DFT results

Ca2TiNbO6 (P4/mmm, No. 123), lattice fixed to that of Sr2TiNbO6 by DFT-PBEsol -> density of states within about 0.2 eV of the Fermi level 0.198 states/eV per atom
AuCd3 (Pm-3m) by LAK -> density of states within about 0.2 eV of the Fermi level 0.260 states/eV per atom, mean Fermi velocity 14.43 10⁵ m/s
Tl-1201 (Ba2CuTlO5), (001) biaxial strain, ε = +1% by PBE+D3 (remark: doubtful) -> density of states within about 0.2 eV of the Fermi level 0.592 states/eV per atom
CoB (Pnma, No. 62), uniaxial [100] strain of -1% by DFT-PBE (remark: doubtful) -> density of states within about 0.2 eV of the Fermi level 0.149 states/eV per atom
SnSe (P42/mmc, No. 131) by DFT-PBEsol -> density of states within about 0.2 eV of the Fermi level 0.553 states/eV per atom, mean Fermi velocity 5.751 10⁵ m/s, elastic constant C11 43.58 GPa, elastic constant C12 15.92 GPa, elastic constant C13 32.48 GPa, elastic constant C33 142.0 GPa
NbWAlC (P-6m2, No. 187), pressurized to 8 GPa by DFT-PBE -> density of states within about 0.2 eV of the Fermi level 0.358 states/eV per atom
ScB3N4 (P-6m2, No. 187) by r2SCAN+rVV10 -> density of states within about 0.2 eV of the Fermi level 0.143 states/eV per atom
MnFe2Co (C2/m, No. 12), uniaxial [100] strain of -1.2% by DFT (LDA) -> density of states within about 0.2 eV of the Fermi level 0.993 states/eV per atom, spin polarisation near the Fermi level 38.26 %, largest spin moment on one atom 2.552 μB
rock-salt TiN (Fm-3m, No. 225), (110) biaxial strain, ε = -1% by DFT-PBE -> density of states within about 0.2 eV of the Fermi level 0.418 states/eV per atom, mean Fermi velocity 7.074 10⁵ m/s, energy relative to the unstrained cell 3.715 meV/atom, mean in-plane stress, positive in tension -6.047 GPa
HfTa3NbC5 (Imm2, No. 44), (001) biaxial strain, ε = +0.75% by DFT-PBE -> density of states within about 0.2 eV of the Fermi level 0.291 states/eV per atom, energy relative to the unstrained cell 2.528 meV/atom, mean in-plane stress, positive in tension 4.738 GPa
RhCuAl3 (P-3m1, No. 164) by DFT-PBE -> density of states within about 0.2 eV of the Fermi level 0.268 states/eV per atom
Ti3Co3Ge2Si (P-6, No. 174), (10-10) plane strained biaxially by +1.5%, remaining dimensions unchanged by DFT-PBEsol -> density of states within about 0.2 eV of the Fermi level 0.779 states/eV per atom, mean in-plane stress, positive in tension 6.235 GPa